Simulation summary

When the aqueous ligand substitution [TaO(OH)<sub>4</sub>(H<sub>2</sub>O)]⁻ + C<sub>2</sub>H<sub>4</sub>O<sub>2</sub> → [Ta(C<sub>2</sub>H<sub>3</sub>O<sub>2</sub>)(OH)<sub>5</sub>]⁻ + H<sub>2</sub>O (ligand, in any protonation state: acetate) is calculated with DLPNO-CCSD(T)/CBS//B3LYP-D4 plus ωB97M-V/SMD solvation with no outer waters (remark: not checked against measurements, and ωB97M-V/SMD's mean absolute error on binding constants is 8.1 log units), the log K<sub>eq</sub> at 25 °C is 0.9. We ran r2SCAN-D4/SMD//B3LYP-D4 with 12 explicit outer waters on the aqueous equilibrium [TiO(HPO4)(H2O)4] + H3PO4 ⇌ [TiO(H2PO4)2(H2O)3] + H2O (ligand, in any protonation state: phosphate) (remark: not checked against measurements, and ωB97M-V/SMD's mean absolute error on binding constants is 1.8 log units) and found that its log K<sub>eq</sub> at 25 °C is 2.0. We ran PBE0-D3(BJ)/SMD//B3LYP-D4 with 12 explicit outer waters on the reaction [MoO<sub>2</sub>(C<sub>2</sub>H<sub>4</sub>NO<sub>2</sub>)(OH)(H<sub>2</sub>O)] + C<sub>2</sub>H<sub>5</sub>NO<sub>2</sub> ⇌ [MoO<sub>2</sub>(C<sub>2</sub>H<sub>4</sub>NO<sub>2</sub>)(C<sub>2</sub>H<sub>5</sub>NO<sub>2</sub>)(OH)] + H<sub>2</sub>O in aqueous solution (ligand, in any protonation state: glycinate) (remark: not checked against measurements, and ωB97M-V/SMD's mean absolute error on binding constants is 1.8 log units) and found that its log K<sub>eq</sub> at 25 °C is 1.6. We ran r2SCAN-D4/SMD//B3LYP-D4 with 12 explicit outer waters on [Sb(OH)<sub>3</sub>](aq) + C<sub>2</sub>H<sub>8</sub>O<sub>7</sub>P<sub>2</sub> ⇌ [Sb(C<sub>2</sub>H<sub>6</sub>O<sub>7</sub>P<sub>2</sub>)(OH)(H<sub>2</sub>O)<sub>2</sub>](aq) (ligand, in any protonation state: 1-hydroxyethane-1,1-diphosphonate) (remark: not checked against measurements, and ωB97M-V/SMD's mean absolute error on binding constants is 1.8 log units) and found that its log K<sub>eq</sub> at 25 °C is 2.9. When the aqueous equilibrium [MoO2F2(OH)(H2O)]⁻ + HF ⇌ [MoO2F3(H2O)]⁻ + H2O is calculated with PBE0-D3(BJ)/SMD//B3LYP-D4 with 12 explicit outer waters (remark: not checked against measurements, and ωB97M-V/SMD's mean absolute error on binding constants is 1.8 log units), the log K<sub>eq</sub> at 25 °C is 4.5. When the aqueous equilibrium [Ti(OH)4(H2O)2] + CH4N2O ⇌ [TiO(CH4N2O)(OH)2(H2O)2] + H2O (ligand, in any protonation state: urea) is calculated with ωB97M-V/C-PCM//B3LYP-D4 with no outer waters (remark: not checked against measurements, and ωB97M-V/SMD's mean absolute error on binding constants is 8.1 log units), the log K<sub>eq</sub> at 25 °C is -0.1. When the addition of H⁺ and Cl⁻ to neutral [SnCl<sub>3</sub>(OH)(H<sub>2</sub>O)<sub>2</sub>] in water to form [SnCl<sub>4</sub>(H<sub>2</sub>O)<sub>2</sub>] with elimination of H<sub>2</sub>O is calculated with ωB97M-V/SMD//B3LYP-D4 with 12 explicit outer waters (remark: not checked against measurements, and ωB97M-V/SMD's mean absolute error on binding constants is 1.8 log units), the log K<sub>eq</sub> at 25 °C is 0.6 and the standard Gibbs energy of reaction (Δ<sub>r</sub>G°) at 25 °C is -3.3 kJ mol⁻¹. When ligand exchange between [SiO<sub>2</sub>(OH)<sub>2</sub>]²⁻ and C<sub>2</sub>H<sub>6</sub>O<sub>2</sub> in water (yielding [SiO<sub>2</sub>(C<sub>2</sub>H<sub>5</sub>O<sub>2</sub>)(OH)]²⁻ + H<sub>2</sub>O) (ligand, in any protonation state: ethylene glycol) is calculated with ωB97M-V/SMD//B3LYP-D4 with no outer waters (remark: not checked against measurements, and ωB97M-V/SMD's mean absolute error on binding constants is 8.1 log units), the log K<sub>eq</sub> at 25 °C is 1.6 and the standard Gibbs energy of reaction (Δ<sub>r</sub>G°) at 25 °C is -9.0 kJ mol⁻¹. When the reaction [Hf(OH)<sub>4</sub>(H<sub>2</sub>O)<sub>2</sub>] + C<sub>2</sub>H<sub>5</sub>NO<sub>2</sub> ⇌ [Hf(C<sub>2</sub>H<sub>5</sub>NO<sub>2</sub>)(OH)<sub>4</sub>(H<sub>2</sub>O)] + H<sub>2</sub>O in aqueous solution (ligand, in any protonation state: glycinate) is calculated with PBE0-D3(BJ)/SMD//B3LYP-D4 with no outer waters (remark: not checked against measurements, and ωB97M-V/SMD's mean absolute error on binding constants is 8.1 log units), the log K<sub>eq</sub> at 25 °C is 4.2. When the reaction [MoO<sub>2</sub>(OH)<sub>2</sub>(H<sub>2</sub>O)] + C<sub>6</sub>H<sub>6</sub>O<sub>3</sub> ⇌ [MoO<sub>2</sub>(C<sub>6</sub>H<sub>5</sub>O<sub>3</sub>)(OH)(H<sub>2</sub>O)] + H<sub>2</sub>O in aqueous solution (ligand, in any protonation state: maltolate) is calculated with DLPNO-CCSD(T)/CBS//B3LYP-D4 plus ωB97M-V/SMD solvation with no outer waters (remark: not checked against measurements, and ωB97M-V/SMD's mean absolute error on binding constants is 8.1 log units), the log K<sub>eq</sub> at 25 °C is 7.2. We ran DLPNO-CCSD(T)/CBS//B3LYP-D4 plus ωB97M-V/SMD solvation with no outer waters on the aqueous equilibrium [SiF(OH)3] + HF ⇌ [SiF2(OH)2] + H2O (remark: not checked against measurements, and ωB97M-V/SMD's mean absolute error on binding constants is 8.1 log units) and found that its log K<sub>eq</sub> at 25 °C is 5.0. We ran ωB97M-V/SMD//B3LYP-D4 with no outer waters on the reaction [WO<sub>2</sub>(H<sub>2</sub>PO<sub>4</sub>)(OH)(H<sub>2</sub>O)<sub>2</sub>] + H<sub>3</sub>PO<sub>4</sub> ⇌ [WO(H<sub>2</sub>PO<sub>4</sub>)<sub>2</sub>(OH)<sub>2</sub>(H<sub>2</sub>O)] + H<sub>2</sub>O in aqueous solution (ligand, in any protonation state: phosphate) (remark: not checked against measurements, and ωB97M-V/SMD's mean absolute error on binding constants is 8.1 log units) and found that its log K<sub>eq</sub> at 25 °C is 2.4 and its standard Gibbs energy of reaction (Δ<sub>r</sub>G°) at 25 °C is -13.5 kJ mol⁻¹. We ran ωB97M-V/SMD//B3LYP-D4 with 12 explicit outer waters on the reaction [RuF3(OH)(H2O)2] + HF ⇌ [RuF4(H2O)2] + H2O in aqueous solution (remark: not checked against measurements, and ωB97M-V/SMD's mean absolute error on binding constants is 1.8 log units) and found that its log K<sub>eq</sub> at 25 °C is -0.8 and its standard Gibbs energy of reaction (Δ<sub>r</sub>G°) at 25 °C is 4.8 kJ mol⁻¹. When the reaction [TaO(OH)<sub>3</sub>(H<sub>2</sub>O)<sub>2</sub>] + CH<sub>2</sub>O<sub>2</sub> ⇌ [Ta(CHO<sub>2</sub>)(OH)<sub>4</sub>(H<sub>2</sub>O)] + H<sub>2</sub>O in aqueous solution (ligand, in any protonation state: formate) is calculated with ωB97M-V/SMD//B3LYP-D4 with no outer waters (remark: not checked against measurements, and ωB97M-V/SMD's mean absolute error on binding constants is 8.1 log units), the log K<sub>eq</sub> at 25 °C is 4.9 and the standard Gibbs energy of reaction (Δ<sub>r</sub>G°) at 25 °C is -28.2 kJ mol⁻¹. When the reaction [SiO<sub>2</sub>(OH)<sub>2</sub>]²⁻ + C<sub>2</sub>H<sub>2</sub>O<sub>4</sub> ⇌ [Si(C<sub>2</sub>O<sub>4</sub>)(OH)<sub>4</sub>]²⁻ in aqueous solution (ligand, in any protonation state: oxalate) is calculated with ωB97M-V/SMD//B3LYP-D4 with 12 explicit outer waters (remark: not checked against measurements, and ωB97M-V/SMD's mean absolute error on binding constants is 1.8 log units), the log K<sub>eq</sub> at 25 °C is 9.5 and the standard Gibbs energy of reaction (Δ<sub>r</sub>G°) at 25 °C is -54.1 kJ mol⁻¹. We ran PBE0-D3(BJ)/SMD//B3LYP-D4 with 12 explicit outer waters on the addition of H⁺ and Cl⁻ to neutral [As(OH)<sub>3</sub>] in water to form [AsCl(OH)<sub>2</sub>] with elimination of H<sub>2</sub>O (remark: not checked against measurements, and ωB97M-V/SMD's mean absolute error on binding constants is 1.8 log units; a structure keeps a stray imaginary mode) and found that its log K<sub>eq</sub> at 25 °C is -3.2. We ran PBE0-D3(BJ)/SMD//B3LYP-D4 with no outer waters and a literature proton hydration energy on the addition of H⁺ and Cl⁻ to neutral [MoOCl<sub>2</sub>(H<sub>2</sub>O)<sub>3</sub>] in water to form [MoCl<sub>3</sub>(OH)(H<sub>2</sub>O)<sub>2</sub>] with elimination of H<sub>2</sub>O (remark: not checked against measurements, and ωB97M-V/SMD's mean absolute error on binding constants is 8.1 log units) and found that its log K<sub>eq</sub> at 25 °C is 9.5. When [MoO<sub>2</sub>(OH)<sub>2</sub>(H<sub>2</sub>O)](aq) + HF ⇌ [MoO<sub>2</sub>F(OH)(H<sub>2</sub>O)<sub>2</sub>](aq) is calculated with r2SCAN-D4/SMD//B3LYP-D4 with 12 explicit outer waters (remark: not checked against measurements, and ωB97M-V/SMD's mean absolute error on binding constants is 1.8 log units), the log K<sub>eq</sub> at 25 °C is 4.2. We ran ωB97M-V/SMD//B3LYP-D4 with 12 explicit outer waters plus a DLPNO-CCSD(T) correction found without them on the aqueous ligand substitution [TaF<sub>5</sub>(OH)]⁻ + HF → [TaF<sub>6</sub>]⁻ + H<sub>2</sub>O (remark: not checked against measurements, and ωB97M-V/SMD's mean absolute error on binding constants is 1.8 log units) and found that its log K<sub>eq</sub> at 25 °C is 1.3. We ran ωB97M-V/C-PCM//B3LYP-D4 with no outer waters on the reaction [Sn(OH)<sub>4</sub>(H<sub>2</sub>O)<sub>2</sub>] + C<sub>2</sub>H<sub>4</sub>O<sub>2</sub> ⇌ [Sn(C<sub>2</sub>H<sub>3</sub>O<sub>2</sub>)(OH)<sub>3</sub>(H<sub>2</sub>O)<sub>2</sub>] + H<sub>2</sub>O in aqueous solution (ligand, in any protonation state: acetate) (remark: not checked against measurements, and ωB97M-V/SMD's mean absolute error on binding constants is 8.1 log units) and found that its log K<sub>eq</sub> at 25 °C is 2.1. We ran PBE0-D3(BJ)/SMD//B3LYP-D4 with no outer waters on the reaction [Si(OH)<sub>4</sub>] + C<sub>3</sub>H<sub>6</sub>O<sub>3</sub> ⇌ [Si(C<sub>3</sub>H<sub>5</sub>O<sub>3</sub>)(OH)<sub>3</sub>] + H<sub>2</sub>O in aqueous solution (ligand, in any protonation state: L-lactate) (remark: not checked against measurements, and ωB97M-V/SMD's mean absolute error on binding constants is 8.1 log units) and found that its log K<sub>eq</sub> at 25 °C is -2.8. When the ligand exchange [TaO(OH)<sub>3</sub>(H<sub>2</sub>O)<sub>2</sub>] + C<sub>10</sub>H<sub>16</sub>N<sub>2</sub>O<sub>8</sub> → [Ta(C<sub>10</sub>H<sub>12</sub>N<sub>2</sub>O<sub>8</sub>)(OH)(H<sub>2</sub>O)] + 4 H<sub>2</sub>O in water (ligand, in any protonation state: ethylenediaminetetraacetate) is calculated with PBE0-D3(BJ)/SMD//B3LYP-D4 with no outer waters (remark: not checked against measurements, and ωB97M-V/SMD's mean absolute error on binding constants is 8.1 log units), the log K<sub>eq</sub> at 25 °C is 19.8. When the reaction [WO(O<sub>2</sub>)<sub>2</sub>(H<sub>2</sub>O)<sub>2</sub>] + H<sub>2</sub>O<sub>2</sub> ⇌ [WO(HO<sub>2</sub>)(H<sub>2</sub>O<sub>2</sub>)(O<sub>2</sub>)(OH)] + H<sub>2</sub>O in aqueous solution (ligand, in any protonation state: peroxide) is calculated with ωB97M-V/SMD//B3LYP-D4 with 12 explicit outer waters plus a DLPNO-CCSD(T) correction found without them (remark: not checked against measurements, and ωB97M-V/SMD's mean absolute error on binding constants is 1.8 log units), the log K<sub>eq</sub> at 25 °C is -5.5. When the aqueous complexation reaction [Ge(OH)<sub>6</sub>]²⁻ + C<sub>6</sub>H<sub>8</sub>O<sub>7</sub> = [Ge(C<sub>6</sub>H<sub>4</sub>O<sub>7</sub>)(OH)<sub>2</sub>(H<sub>2</sub>O)]²⁻ + 3 H<sub>2</sub>O (ligand, in any protonation state: citrate) is calculated with ωB97M-V/SMD//B3LYP-D4 with 12 explicit outer waters (remark: not checked against measurements, and ωB97M-V/SMD's mean absolute error on binding constants is 1.8 log units), the log K<sub>eq</sub> at 25 °C is 16.6 and the standard Gibbs energy of reaction (Δ<sub>r</sub>G°) at 25 °C is -94.9 kJ mol⁻¹. When the ligand exchange [WO<sub>2</sub>(OH)<sub>2</sub>(H<sub>2</sub>O)<sub>2</sub>] + C<sub>9</sub>H<sub>7</sub>NO → [WO<sub>2</sub>(C<sub>9</sub>H<sub>6</sub>NO)(OH)(H<sub>2</sub>O)] + 2 H<sub>2</sub>O in water (ligand, in any protonation state: 8-hydroxyquinolinate) is calculated with r2SCAN-D4/SMD//B3LYP-D4 with no outer waters (remark: not checked against measurements, and ωB97M-V/SMD's mean absolute error on binding constants is 8.1 log units), the log K<sub>eq</sub> at 25 °C is 7.1. When [Zr(OH)<sub>2</sub>(H<sub>2</sub>O)<sub>6</sub>]²⁺ + H<sub>3</sub>PO<sub>4</sub> ⇌ [Zr(H<sub>2</sub>PO<sub>4</sub>)(OH)(H<sub>2</sub>O)<sub>6</sub>]²⁺ + H<sub>2</sub>O in water (ligand, in any protonation state: phosphate) is calculated with PBE0-D3(BJ)/SMD//B3LYP-D4 with no outer waters (remark: not checked against measurements, and ωB97M-V/SMD's mean absolute error on binding constants is 8.1 log units), the log K<sub>eq</sub> at 25 °C is 6.8. We ran r2SCAN-D4/SMD//B3LYP-D4 with 12 explicit outer waters on the aqueous equilibrium [HfCl3(OH)3]²⁻ + Cl⁻ + H⁺ ⇌ [HfCl4(OH)2]²⁻ + H2O (remark: not checked against measurements, and ωB97M-V/SMD's mean absolute error on binding constants is 1.8 log units) and found that its log K<sub>eq</sub> at 25 °C is -1.2. We ran PBE0-D3(BJ)/SMD//B3LYP-D4 with 12 explicit outer waters on the aqueous-phase substitution reaction [VOF(OH)(H<sub>2</sub>O)<sub>3</sub>]⁺ + HF → [VOF<sub>2</sub>(H<sub>2</sub>O)<sub>3</sub>]⁺ + H<sub>2</sub>O (remark: not checked against measurements, and ωB97M-V/SMD's mean absolute error on binding constants is 1.8 log units) and found that its log K<sub>eq</sub> at 25 °C is 2.0. When ligand exchange between [Hf(OH)<sub>6</sub>]²⁻ and H<sub>2</sub>O<sub>2</sub> in water (yielding [Hf(O<sub>2</sub>)(OH)<sub>4</sub>(H<sub>2</sub>O)]²⁻ + H<sub>2</sub>O) (ligand, in any protonation state: peroxide) is calculated with PBE0-D3(BJ)/SMD//B3LYP-D4 with no outer waters (remark: not checked against measurements, and ωB97M-V/SMD's mean absolute error on binding constants is 8.1 log units), the log K<sub>eq</sub> at 25 °C is 3.0. When the uptake of Cl⁻ and H⁺ by [GeCl<sub>3</sub>(OH)<sub>3</sub>]²⁻ in water to form [GeCl<sub>4</sub>(OH)<sub>2</sub>]²⁻ with loss of H<sub>2</sub>O is calculated with r2SCAN-D4/SMD//B3LYP-D4 with 12 explicit outer waters (remark: not checked against measurements, and ωB97M-V/SMD's mean absolute error on binding constants is 1.8 log units; a species often fell apart among outer waters), the log K<sub>eq</sub> at 25 °C is -3.4. When ligand exchange between [Ge(HO<sub>2</sub>)(OH)<sub>5</sub>]²⁻ and H<sub>2</sub>O<sub>2</sub> in water (yielding [Ge(HO<sub>2</sub>)<sub>2</sub>(OH)<sub>4</sub>]²⁻ + H<sub>2</sub>O) (ligand, in any protonation state: peroxide) is calculated with r2SCAN-D4/SMD//B3LYP-D4 with 12 explicit outer waters (remark: not checked against measurements, and ωB97M-V/SMD's mean absolute error on binding constants is 1.8 log units), the log K<sub>eq</sub> at 25 °C is 2.5. We ran PBE0-D3(BJ)/SMD//B3LYP-D4 with no outer waters on the aqueous ligand substitution [WO<sub>2</sub>F(OH)<sub>2</sub>(H<sub>2</sub>O)]⁻ + HF → [WO<sub>2</sub>F<sub>2</sub>(OH)(H<sub>2</sub>O)]⁻ + H<sub>2</sub>O (remark: not checked against measurements, and ωB97M-V/SMD's mean absolute error on binding constants is 8.1 log units) and found that its log K<sub>eq</sub> at 25 °C is 7.9.